r2SCAN+rVV10 gives KIn2UCl8 in P2/m a magnetic moment per atom of 0.08 μB per atom.
DFT (r2SCAN) predicts that TaNb2C3 in C2/m has an interband ε2 at 3 eV of 7.8 and an interband ε2 at 5 eV of 13.
r2SCAN shifted to the HSE06 gap gives Sc2O2Se in P63/mmc a calculated absorption onset relative to the band gap of 0.79 eV, an energy at which direct absorption first reaches 10 per micrometre of 3.24 eV, an α_dir(589 nm) of 0.00 per μm and a η_max of an ideal 0.5 μm thick solar cell (direct transitions only) of 3.6 %.
DFT (r2SCAN) predicts that Ti4Ru5Ga in P4/mmm has a R at λ = 450 nm of 61 %, a R at λ = 550 nm of 58 %, a R at λ = 633 nm of 57 % and a R at λ = 650 nm of 56 %.
r2SCAN+rVV10 gives CaMgIn2Cl6 in R-3 an In 5s orbital occupancy per atom of 2.0, an occupied In 5s band center relative to the valence band maximum of -1.73 eV, an In 5p orbital occupancy per atom of 0.7, a Cl 3p orbital occupancy per atom of 5.7 and an occupied Cl 3p band center relative to the valence band maximum of -2.45 eV.
DFT (r2SCAN) gives SrZr3O4F6 in Fm-3m an elastic stiffness constant C11 of 253 GPa, an elastic stiffness constant C12 of 129 GPa and an elastic stiffness constant C44 of 73.7 GPa.
DFT (r2SCAN) gives ScMn2CP in Cmcm a real part of the dielectric constant at a wavelength of 633 nm of 1.7 and an imaginary part of the dielectric constant at a wavelength of 633 nm of 22.
DFT (r2SCAN) gives Sr4PtAu in P4/mmm (remark: metallic, and in good metals electrons carry most of the heat) an electronic heat conductivity λe at 300 K by the Wiedemann–Franz–Lorenz law of 17 W/mK, a bulk-to-shear modulus ratio of 3.65, a speed of longitudinal sound waves of 2.68 km/s, a transverse sound velocity of 1.20 km/s, a Debye-averaged speed of sound of 1.36 km/s, a T_Debye of 123 K and a minimal lattice thermal conductivity (k_min) of 0.26 W/mK.
DFT (r2SCAN) gives Cu2SbAs in Amm2 a real part of the dielectric constant at a wavelength of 633 nm of -8.7 and an imaginary part of the dielectric constant at a wavelength of 633 nm of 10.
r2SCAN+rVV10 predicts that Nb2WSe2S4 in Cm has a G of 30.7 GPa, a Young modulus of 77.1 GPa, a ν of 0.26, a mass density of 6.05 g/cm3, a bulk modulus (K) of 39.9 GPa and a universal elastic anisotropy index of 6.3.
r2SCAN+U gives Ba3CuFe2O9 in P-3m1 a bulk elastic modulus of 140 GPa.
DFT (r2SCAN) predicts that Zr3Ti2Cu3 in Immm has a N(EF) of 0.87 per eV per atom.
DFT (r2SCAN) predicts that LuNi2B2 in C2/c has an intraband plasma frequency of 3.49 eV, an rms Fermi velocity ⟨v_F²⟩^(1/2) of 3.41 ×10⁵ m/s, a ρ0 × λ of 15.4 ×10⁻¹⁶ Ω m², a minimum plasma frequency of 2.63 eV, a largest intraband plasma frequency of 4.11 eV and a ρ × λ (best axis) of 12.0 ×10⁻¹⁶ Ω m².
r2SCAN+rVV10 gives Y2Ag3ScTe6 in C2/m an occupied Te 5s band center relative to the valence band maximum of -11.16 eV, a Te 5p orbital occupancy per atom of 4.7 and an occupied Te 5p band center relative to the valence band maximum of -2.70 eV.
r2SCAN+U predicts that CuCoAs2O7 in P1 has an As 4p orbital occupancy per atom of 1.2, an occupied As 4p band center relative to the valence band maximum of -5.90 eV, an O 2p orbital occupancy per atom of 5.0 and an occupied O 2p band center relative to the valence band maximum of -3.63 eV.
r2SCAN+rVV10 predicts that C9H9FN2O in P-1 has a calculated Eg^dir of 3.09 eV.
DFT (r2SCAN) predicts that Ti3Pd2Al2 in R-3m has a G of 39.3 GPa, a Young modulus of 107 GPa, a ν of 0.36, a mass density of 6.18 g/cm3, a bulk modulus (K) of 130 GPa and a universal elastic anisotropy index of 9.6.
DFT (r2SCAN) predicts that Sr2BiVO6 in Cmc21 has an effective hole mass along the crystallographic c axis of 1.8 m_e, a hole effective mass along the b axis of 17 m_e and a hole effective mass along [100] of 33 m_e.
r2SCAN+rVV10 predicts that CaCoP in P4/nmm has a Co 3d orbital occupancy per atom of 8.0, a band center ε_3d − EF of occupied Co states of -2.23 eV, a P 3p orbital occupancy per atom of 4.1 and a band center ε_3p − EF of occupied P states of -4.43 eV.
DFT (r2SCAN) gives Ba3RuO6 in P21/c an electron m* (∥ c) of 2.9 m_e and an electron effective mass along the b axis of 6.2 m_e.
DFT (r2SCAN) predicts that Ba2PdAu2 in C2/m has a shortest Pd–Au bond length of 2.74 Å and a shortest Ba–Pd bond length of 3.25 Å.
r2SCAN+rVV10 gives Sr4Te2SeS in P2/m a hole effective mass along the b axis of 0.59 m_e, a mh at 3° to [100] of 0.65 m_e and a valence-band hole effective mass at an angle of 3° to the reciprocal axis c* of 1.2 m_e.
DFT (r2SCAN) gives Pd8AuSi2 in Immm an unscreened free-carrier plasma energy ħω_p of 4.45 eV, a minimum unscreened plasma energy over polarizations of 4.05 eV, a plasmonic FOM (−Re ε/Im ε) at 633 nm of 0.51, a solar-weighted absorptance of an optically thick sample of 34 %, a fraction of daylight transmitted by a 10-nm-thick film of 26 % and a spectral width of the indefinite-permittivity range of 0.00 eV.
r2SCAN+U predicts that La3MoO7 in Cmcm has an effective mass of electrons of 1.20 m_e.
DFT (r2SCAN) gives TaMn3Rh4 in P4/mmm a N(EF) of 0.21 per eV per atom.
DFT (r2SCAN) gives KBS4O12Cl4 in Cc a magnitude of CQ(B) of 0.103 MHz and a frequency of the uppermost B NQR line of 0.053 MHz.
DFT (r2SCAN) predicts that NbPd8 in I4/mmm (remark: metallic, and in good metals electrons carry most of the heat) has an electronic heat conductivity λe at 300 K by the Wiedemann–Franz–Lorenz law of 86 W/mK, a bulk-to-shear modulus ratio of 2.94, a speed of longitudinal sound waves of 4.96 km/s, a transverse sound velocity of 2.40 km/s, a Debye-averaged speed of sound of 2.69 km/s, a T_Debye of 325 K and a minimal lattice thermal conductivity (k_min) of 0.89 W/mK.
DFT (r2SCAN) gives Na3GaH6 in Cmc21 an effective mass of electrons of 0.75 m_e.
DFT (r2SCAN) gives ScPd4Au in Cmmm a shortest Pd–Au bond length of 2.78 Å, a shortest Pd–Pd bond length of 2.78 Å and a shortest Sc–Pd bond length of 2.78 Å.
DFT (r2SCAN) predicts that Y5Ru4Ag in P4/mmm has a worst-axis resistivity scaling figure of merit ρ0 × λ of 14.4 ×10⁻¹⁶ Ω m².
hybrid DFT (HSE06) gives Ag3ClF4 in Cc a calculated Eg^dir of 0.87 eV.
DFT (r2SCAN) predicts that BaAl2TeO6 in C2/c has a ΔHf of -2.61 eV per atom.